Calculated properties

AgCu2Sn (P3m1) | MACE-MPA-0 (machine-learned potential) | lowest ω_opt(Γ) (< 0 if imaginary): 46.53 cm-1
ordered Ga0.5Al0.5P (P3m1), P3m1 configuration, 25% heteroatomic pairs | DFT (r2SCAN) | E_f: -0.62 eV per atom
In2Ga4AlN7 (Imm2) | DFT-PBEsol | calculated lowest direct bandgap: 0.808 eV
La5YO9 (P3m1) | HSE06@PBE (remark: doubtful) | calculated bandgap: 5.73 eV